{"compound": "bare Ru(0001)", "system": "surface Ru atom (bonded to H and 9 Ru, and to C and B of the adsorbate; 0.1 Å above the adsorbate-free surface's top heavy atom; one of 3 alike) beside intact adsorbed BMe3, coverage 0.99 per nm²", "method": "PBEsol ΔSCF on r²SCAN+rVV10 geometries", "remark": "its lab check passed, but had no case like this", "E_B(Ru 3d5/2) (E_F = 0, calibrated to one experimental line) [eV]": 279.83, "XPS chemical shift of Ru 3d5/2 from the substrate component [eV]": -0.17}